At the HSE06 level, the Ca<sub>Ga</sub>–Zn<sub>Ga</sub> complex in wurtzite GaN in P6<sub>3</sub>mc (charge -1, spin 1/2, about Cs symmetry, nucleus: Ca with 4 N at 2.21 to 2.26 Å, part of the defect, 2.23 Å from the atom with the most spin) (remark: the isotropic part lacks core polarization) shows a ⁴³Ca hyperfine tensor eigenvalue of smallest absolute value of -11.9 MHz, a principal ⁴³Ca hyperfine coupling of middle magnitude of -12.0 MHz and a principal ⁴³Ca hyperfine coupling largest in magnitude of -32.2 MHz.